DFT results

Formula  Symmetry  Method  Result  expt.
otavite (cadmium(II) carbonate)  -  r2SCAN  mass density 4.98 g/cm3; energy above the lowest-energy combination of other phases -186 meV per atom; E_coh 4.95 eV atom⁻¹  density = 5 g/cm³ (otavite)
MgSiSe3  P2_1, monoclinic  r2SCAN+rVV10  mass density 3.66 g/cm3; E_coh 3.79 eV atom⁻¹  -
Ti3Fe2Co2Si  P-4m2, tetragonal  r2SCAN  mass density 6.77 g/cm3; energy above the lowest-energy combination of other phases 98 meV per atom; E_coh 5.08 eV atom⁻¹; total density of states (TDOS) at E_F 0.38 per eV per atom  -
Cs5Ni2B3O10  P2, monoclinic  r2SCAN+U  mass density 3.62 g/cm3; energy above the lowest-energy combination of other phases 127 meV per atom  -